| Compound | Symmetry | Theory | Remark | Calculated band gap [eV] |
|---|---|---|---|---|
| CaAuBr4 | P21/c | HSE | - | 1.28 |
| Ba3La2(CO3)5F2 | C2/m, no. 12 | HSE | - | 6.39 |
| C20H12MnN2O4 | C2/c | HSE | - | 2.58 |
| C26H39Cl2N2O4Sc | C2 | HSE | - | 4.26 |
| C8H34Co4N4O18P6 | P-1, no. 2 | HSE | - | 5.21 |
| FrTi2Cl7 | P21/m, no. 11 | r²SCAN+U+rVV10 | - | 1.92 |
| Na8Cu5O10 | Cm | HSE | - | 1.77 |
| Ag2Pd(SO4)2 | P-1, no. 2 | HSE | - | 3.23 |
| C7H4OBr2 | P21/m, no. 11 | HSE | - | 2.52 |
| In2Te5 | I4/m, no. 87 | HSE | - | 1.52 |
| CsInPu2Cl8 | P2/m | HSE | - | 3.41 |
| BiInO2 | R-3m, no. 166 | r²SCAN | - | 0.00 |
| MgRu5Si4 | P4/mmm, no. 123 | HSE | - | 0.00 |
| elpasolite Cs2NaGdBr6 | - | HSE | - | 5.26 |
| monoclinic Cr3Se4 | - | HSE | - | 0.00 |
| PrPtSn | Pnma, no. 62 | r²SCAN | 4f levels left out | 0.00 |
| Ba3InIr2O9 | P63/mmc, no. 194 | HSE | - | 0.00 |
| La3PdGe3 | C2/m, no. 12 | r²SCAN | - | 0.00 |
| BaCe(PO4)2 | C2/c | HSE | - | 3.11 |
| KTi(CO3)(PO4) | P21, no. 4 | HSE | - | 4.65 |
| Na2TlTbCl6 | R3, no. 146 | HSE | 4f levels left out | 5.48 |
| MnVO4·H2O | C2/c, no. 15 | HSE | - | 3.10 |
| GaV3O8 | Cm, no. 8 | HSE | - | 1.80 |
| LaRh6Si3Sb | P-6m2, no. 187 | HSE | - | 0.00 |
| FrFe2Te3 | Cmcm, no. 63 | HSE | - | 1.48 |
| Li2Th2As3O | P4/nmm, no. 129 | HSE | - | 0.00 |
| Sr2CuPtO6 | P21/c, no. 14 | HSE | - | 0.34 |
| C18H32N4O4 | P-1, no. 2 | r²SCAN+rVV10 | - | 4.87 |
| CaInGaO4 | Cmcm | HSE | - | 3.12 |
| MnTi4Te8 | R-3m | HSE | - | 0.00 |
| CsNbN2 | Fd-3m, no. 227 | HSE | - | 2.57 |
| Rb2FeTe2 | Ibam | HSE | - | 2.25 |